Computed values

Hf3Zr2NbN6 (C2/m, No. 12); DFT (r2SCAN); electronic DOS at the Fermi energy: 0.28 per eV per atom
Zr4CO (Pnc2, No. 30); DFT (r2SCAN); electronic DOS at the Fermi energy: 0.66 per eV per atom
Ce3Ga (Pm-3m, No. 221); DFT (r2SCAN); electronic DOS at the Fermi energy: 1.59 per eV per atom
Pd6In2Sb (P-62m); DFT (r2SCAN); electronic DOS at the Fermi energy: 0.34 per eV per atom